When HfTiTe4 [P-3m1] (-1.5% uniaxial strain along [11-20]) is calculated with PBE+D3(BJ), the near-Fermi-level density of states (DOS, window half-width ≈ 0.2 eV) is 0.399 states/eV per atom, the total energy per atom referenced to zero strain is 1.445 meV/atom and the uniaxial normal stress (compression negative) is -1.156 GPa. We ran LAK on NbMo3C2N2 [Pm] and found that its near-Fermi-level density of states (DOS, window half-width ≈ 0.2 eV) is 0.252 states/eV per atom. We ran PBEsol on Al2TiLaO6 [P4/mmm, No. 123] and found that its near-Fermi-level density of states (DOS, window half-width ≈ 0.2 eV) is 0.240 states/eV per atom, its spin polarisation in the vicinity of the Fermi level is 99.92 % and its largest atomic spin magnetic moment is 0.983 μ_B. When PbCdSSe [P4/mmm] is calculated with r²SCAN, the near-Fermi-level density of states (DOS, window half-width ≈ 0.2 eV) is 0.111 states/eV per atom. We ran RPBE on MoZrN2 [R-3m, No. 166] and found that its near-Fermi-level density of states (DOS, window half-width ≈ 0.2 eV) is 0.536 states/eV per atom. When TlCuAuLi [F-43m, No. 216] is calculated with PBEsol, the near-Fermi-level density of states (DOS, window half-width ≈ 0.2 eV) is 0.271 states/eV per atom and the mean carrier speed at the Fermi energy is 11.77 10⁵ m/s. When Th3B2C3 [P2/m, No. 10] (uniaxial strain ε = -1% along [001]) is calculated with PBEsol, the near-Fermi-level density of states (DOS, window half-width ≈ 0.2 eV) is 0.375 states/eV per atom, the total energy per atom referenced to zero strain is 1.710 meV/atom and the uniaxial normal stress (compression negative) is -3.546 GPa. We ran PBE on Sn2AgAu2 [P3m1, No. 156] and found that its near-Fermi-level density of states (DOS, window half-width ≈ 0.2 eV) is 0.393 states/eV per atom.